formula; case; functional; shortest Mo-Mo bond distance [Å]; maximum bond distance r_max(Mo–Mo) [Å]; distance from surface Mo to the bonded N atom of the adsorbate [Å]
adsorbate-free Mo(110); "surface Mo atom (bonded to 10 Mo, and to N of the adsorbate; 0.1 Å above the adsorbate-free surface's top heavy atom) beside intact adsorbed (3-aminopropyl)triethoxysilane, 0.65 nm⁻² coverage"; r2SCAN+rVV10; 2.72; 3.16; 2.30